crystal & space group & case & theory & remark & result \\
\hline
LiAlSi2O6 & C2/c & Al vacancy & r²SCAN with HSE06 band edges & - & unpaired electron count at charge -2 1; unpaired electron count at charge -3 0.00 \\
double perovskite Sr2NdTaO6 & - & fluorine on the oxygen site, 4e Wyckoff site, (x, y, z) = (0.18, 0.04, 0.27) & r²SCAN with HSE06 band edges & further charges may be stable & unpaired electron count at charge +1 0.00; unpaired electron count at charge 0 1 \\
GaAl7N8 & Cm & N on Ga's site & r²SCAN with HSE06 band edges & - & unpaired electron count at charge +2 0.00; unpaired electron count at charge +1 1; unpaired electron count at charge 0 0.00; unpaired electron count at charge -1 1; unpaired electron count at charge -2 0.00; unpaired electron count at charge -3 1 \\
Cd3BeTe4 & P-43m, #215 & indium on the cadmium site & r²SCAN+rVV10 with HSE06 band edges & - & unpaired electron count at charge +1 0.00; unpaired electron count at charge 0 1; unpaired electron count at charge -1 0.00 \\
Rb6InP3S14 & C2/c & S vacancy, site 8f at 0.04 0.48 0.13 & r²SCAN+rVV10 with HSE06 band edges & From another starting structure this defect rearranged the whole cell, so a lower form exists, its energies are upper limits, and its levels may be wrong & unpaired electron count at charge 0 0.00; unpaired electron count at charge -1 1; unpaired electron count at charge -2 0.00 \\
Li3TlTiS4 & P-43m & S vacancy & r²SCAN+rVV10 with HSE06 band edges & further charges may be stable & unpaired electron count at charge +2 0.00; unpaired electron count at charge +1 1; unpaired electron count at charge 0 0.00 \\
WOBr4 & I4 & F on O's site & r²SCAN+rVV10 with HSE06 band edges & further charges may be stable & unpaired electron count at charge +1 0.00; unpaired electron count at charge 0 1 \\
calcium titanium silicate (CaTiSiO5) & C2/c, #15 & nitrogen on the oxygen site, site (0.1, 0.21, 0.62), multiplicity 8, Wyckoff letter f & r²SCAN with HSE06 band edges & further charges may be stable & unpaired electron count at charge +3 0.00; unpaired electron count at charge +2 1; unpaired electron count at charge -1 0.00 \\
BaBiBS4 & C2/m, #12 & lanthanum on the barium site & r²SCAN with HSE06 band edges & further charges may be stable & unpaired electron count at charge +2 1; unpaired electron count at charge +1 0.00 \\
GaAlP2 & P-4m2, #115 & phosphorus-on-gallium antisite defect & r²SCAN with HSE06 band edges & - & unpaired electron count at charge +2 0.00; unpaired electron count at charge +1 1; unpaired electron count at charge 0 0.00; unpaired electron count at charge -1 1 \\
Cu2GaAlSe4 & I-42m, #121 & vacant gallium site & r²SCAN with HSE06 band edges & further charges may be stable & unpaired electron count at charge -1 0.00; unpaired electron count at charge -2 1 \\
CaB4S7 & Pmn2_1, #31 & sulfur-on-boron antisite defect, on the 4b lattice site at 0.12, 0.67, 0.37 & r²SCAN with HSE06 band edges & further charges may be stable & unpaired electron count at charge +3 0.00; unpaired electron count at charge +2 1; unpaired electron count at charge +1 0.00; unpaired electron count at charge 0 1; unpaired electron count at charge -1 0.00; unpaired electron count at charge -3 0.00 \\
WMoSe4 & Cmm2, #35 & vacant selenium site, 4e Wyckoff site, (x, y, z) = (0, 0.12, 0.33) & r²SCAN+rVV10 with HSE06 band edges & - & unpaired electron count at charge 0 0.00; unpaired electron count at charge -1 1 \\
CdZn2Te3 & Cc, #9 & indium on the cadmium site & r²SCAN+rVV10 with HSE06 band edges & - & unpaired electron count at charge +1 0.00; unpaired electron count at charge 0 1; unpaired electron count at charge -1 0.00 \\
barium carbonate (BaCO3) & Pmmn, #59 & sulfur on the oxygen site, 4e Wyckoff site, (x, y, z) = (0.25, 0.55, 0.63) & r²SCAN with HSE06 band edges & further charges may be stable & unpaired electron count at charge +1 1; unpaired electron count at charge 0 0.00 \\
Ca2Zr3O8 & C2/m, #12 & native oxygen interstitial & r²SCAN with HSE06 band edges & - & unpaired electron count at charge +2 0.00; unpaired electron count at charge +1 1; unpaired electron count at charge 0 0.00; unpaired electron count at charge -1 1; unpaired electron count at charge -2 0.00 \\
K4Er3ScO8 & R-3m, #166 & vacant scandium site & r²SCAN with HSE06 band edges & - & unpaired electron count at charge -2 1; unpaired electron count at charge -3 0.00 \\
2H-molybdenum disulphide & - & zinc at an interstitial site & r²SCAN+rVV10 with HSE06 band edges & further charges may be stable & unpaired electron count at charge +2 0.00; unpaired electron count at charge +1 1; unpaired electron count at charge 0 0.00 \\
2H-WS2 & P63/mmc & Cr on W's site & r²SCAN+rVV10 with HSE06 band edges & - & unpaired electron count at charge 0 0.00; unpaired electron count at charge -1 1 \\
tristrontium tungstate (Sr3WO6) & R-3, #148 & native strontium interstitial & r²SCAN with HSE06 band edges & further charges may be stable & unpaired electron count at charge +2 0.00; unpaired electron count at charge +1 1 \\
zinc hexafluorostannate (ZnSnF6) & R-3, #148 & aluminum on the zinc site & r²SCAN with HSE06 band edges & further charges may be stable & unpaired electron count at charge +1 0.00; unpaired electron count at charge 0 1 \\
Sr3ZnPdO6 & R-3c, #167 & vacant palladium site & r²SCAN with HSE06 band edges & further charges may be stable & unpaired electron count at charge +1 1; unpaired electron count at charge 0 0.00; unpaired electron count at charge -2 0.00; unpaired electron count at charge -4 0.00 \\
BaPd(SO4)2 & C2/m, #12 & vacant barium site & r²SCAN with HSE06 band edges & further charges may be stable & unpaired electron count at charge -1 1; unpaired electron count at charge -2 0.00 \\
Al2AsP & P-4m2, #115 & vacant aluminum site & r²SCAN with HSE06 band edges & further charges may be stable & unpaired electron count at charge +3 0.00; unpaired electron count at charge +1 0.00; unpaired electron count at charge -1 2; unpaired electron count at charge -2 1 \\
C12H16CaK2N12O16 & C2/m, #12 & calcium-on-potassium antisite defect & r²SCAN+rVV10 with HSE06 band edges & further charges may be stable & unpaired electron count at charge +1 0.00; unpaired electron count at charge 0 1 \\
RbTi2Br9 & P2/c, #13 & selenium on the bromine site, Wyck. 2f, x/a = 0.5, y/b = 0.46, z/c = 0.25 & r²SCAN+rVV10 with HSE06 band edges & - & unpaired electron count at charge +1 0.00; unpaired electron count at charge 0 1; unpaired electron count at charge -1 0.00 \\
Ga7BN8 & Cm, #8 & vacant nitrogen site, on the 4b lattice site at 0.08, 0.28, 0.53 & r²SCAN with HSE06 band edges & further charges may be stable & unpaired electron count at charge +2 1; unpaired electron count at charge +1 0.00; unpaired electron count at charge 0 1 \\
chalcopyrite AIS & - & vacant indium site & r²SCAN with HSE06 band edges & further charges may be stable & unpaired electron count at charge +2 1; unpaired electron count at charge +1 0.00; unpaired electron count at charge 0 1; unpaired electron count at charge -1 0.00; unpaired electron count at charge -2 1; unpaired electron count at charge -3 0.00 \\
MgCd3Te4 & P-43m, #215 & cobalt on the magnesium site & r²SCAN+rVV10 with HSE06 band edges & - & unpaired electron count at charge 0 3; unpaired electron count at charge -1 2 \\
Zn2GeSiN4 & I-4, #82 & lithium on the zinc site, multiplicity 2, Wyckoff letter c, fractional position 0, 0.5, 0.25 & r²SCAN with HSE06 band edges & further charges may be stable & unpaired electron count at charge 0 1; unpaired electron count at charge -1 0.00 \\
wurtzite-stannite copper zinc tin sulfide & - & vacant tin site & r²SCAN with HSE06 band edges & further charges may be stable & unpaired electron count at charge +2 0.00; unpaired electron count at charge +1 1; unpaired electron count at charge 0 0.00; unpaired electron count at charge -2 2 \\
AgMg2GaTe4 & I-42m, #121 & gallium-on-magnesium antisite defect & r²SCAN+rVV10 with HSE06 band edges & - & unpaired electron count at charge +1 0.00; unpaired electron count at charge 0 1; unpaired electron count at charge -1 0.00 \\